With HSE06, we obtain for oxygen vacancy near the SiO2/Si(110) interface (0.6 Å into the amorphous SiO2 from interface 2, at a site bonded to 2 Si) (remark: one site in one model; shallow levels aren't counted) a charge state stable for all Fermi levels in the Si band gap of 0.00 e.
With HISS, we obtain for oxygen vacancy near the Si4O5N2/Si(001) interface (0.4 Å into the amorphous Si4O5N2 from interface 2, at a site bonded to 2 Si) (remark: one site in one model; shallow levels aren't counted) a charge state stable for all Fermi levels in the Si band gap of 0.00 e.
Calculations on oxygen vacancy near the HfO2/Si(001) interface (4.2 Å into the amorphous HfO2 from interface 2, the lower (001) face of Si against HfO2, at a site bonded to 3 Hf) with r²SCAN (remark: one site in one model; shallow levels aren't counted; the defect moves or rebonds away from this site; a lower structure may be missing) yield a charge state stable for all Fermi levels in the Si band gap of 2 e.